Simulation summary

DFT-LDA predicts that an Al atom occupying a Sn lattice site (Al_{Sn}) in Sr2HfSnO6 (I4/m) (1 out of 4) has a substitution energy of -1.85 eV.
DFT-LDA predicts that an O atom occupying a B lattice site (O_{B}) in Nb3B2 (P4/mbm) (1 out of 12) has a substitution energy of -0.85 eV.
DFT (r2SCAN) predicts that a Ge atom occupying a Ga lattice site (Ge_{Ga}) in Ir4In5Ga3 (P-43m) (1 out of 6) has a substitution energy of 0.34 eV.
rSCAN predicts that Sb substituting for S in InGaSSe (Cm) (1 in 9) (remark: doubtful: it includes the strain energy of another functional's geometry) has a substitution energy of 2.32 eV.
MACE-MPA-0 (machine-learned potential) gives a Cl atom occupying a S lattice site (Cl_{S}) (site 3 of 4) in HfSnS4 (P3m1) (1 out of 16) (remark: doubtful: it includes the strain energy of another functional's geometry) a substitution energy of -0.35 eV.
PBE+D4 predicts that a Ga atom occupying a Si lattice site (Ga_{Si}) in low quartz (silica) (1 out of 9) (remark: doubtful: it includes the strain energy of another functional's geometry) has a substitution energy of 5.43 eV.
MACE-MPA-0 (machine-learned potential) predicts that a N atom occupying a C lattice site (N_{C}) in CSi7 (P-4m2) (1 out of 4) has a substitution energy of -0.75 eV.
MACE-MPA-0 (machine-learned potential) gives a Li atom occupying an Ag lattice site (Li_{Ag}) in CoAgAl (P3m1) (1 out of 9) a substitution energy of -0.77 eV.